formula, symmetry, theory, formation energy per atom [eV per atom], experiment
LiCaNpN3, P21/m, r2SCAN, -1.18, -
monoclinic Pt1 Rh6 Sn1, C2/m, r2SCAN, -0.13, -
orthorhombic Ru6 Ta5 Ti1, Immm, r2SCAN, -0.46, -
hexagonal Ag1 Cd1 Pu1, P-6m2, r2SCAN, -0.22, -
monoclinic Ca2 Cu2 Si1, C2/c, r2SCAN, -0.33, -
orthorhombic Co1 Fe6 Ir5, Immm, r2SCAN, -0.15, -
C3H12Ag2Br2N6S3, P2/c, r2SCAN+rVV10, -0.30, -
orthorhombic Co1 Hg2 K1 O4, I222, r2SCAN+U, -0.89, -
tetragonal Ga12 Rh1 Sc3, P4/mmm, r2SCAN, -0.42, -
monoclinic Bi1 Ni2 Te3, C2/m, r2SCAN+rVV10, -0.22, -
monoclinic Ca2 Ni1 O6 Sb1, P2_1/m, r2SCAN+U, -2.21, -
triclinic Ge1 Rb4 Si1 Te6, P1, r2SCAN+rVV10, -0.77, -
tetragonal As2 Ir1 Ni1 Sr1, I-4m2, r2SCAN, -0.66, -
orthorhombic Mn3 Nb4 Ru1, Pmmm, r2SCAN, -0.05, -
monoclinic Ca2 Ga1 Sn2, C2/m, r2SCAN, -0.59, -
Cs2Ho2PaS6, C2/m, r2SCAN+rVV10, -2.12, -
hexagonal In3 Ti3 Zr1, P6_3/m, r2SCAN, -0.21, -
orthorhombic Nd2 S5 Sn1, Pbam, r2SCAN, -1.69, -
cubic Ag4 Al4 Ba3, I-43m, r2SCAN, -0.24, -
C16H8Br6IS12, P-1, r2SCAN+rVV10, 0.15, -
cubic Ag1 Al12 Sc4, Im-3m, r2SCAN, -0.38, -
cubic Ho5 Mg24, I-43m, r2SCAN, -0.05, -
hexagonal Al3 Ba1 Zn2, P6/mmm, r2SCAN, -0.23, -
tetragonal Ge1 O6 Pb2 Ti1, P4mm, r2SCAN, -2.04, -
orthorhombic Bi2 Pu1, Cmcm, r2SCAN+rVV10, -0.56, Bi2 Pu1 (phase not stated): formation enthalpy = -126 kJ/mol (298 K)
monoclinic Nb2 Pd1 Te4, C2/m, r2SCAN, -0.49, -
tetragonal Ag3 Pd12 Rh1, P4/mmm, r2SCAN, 0.00, -
KTlIn2Cl8, I-4, r2SCAN+rVV10, -1.56, -
NaBa4Pu3O12, C2/m, r2SCAN+U, -3.10, -
tetragonal C2 Cu1 Rb1, P4_2/mmc, r2SCAN, 0.23, -
tetragonal Ge1 Rh2 Y1, I4/mmm, r2SCAN, -0.73, -
monoclinic Au1 Bi2 Pt1 Sr1, P2_1/m, r2SCAN+rVV10, -0.57, -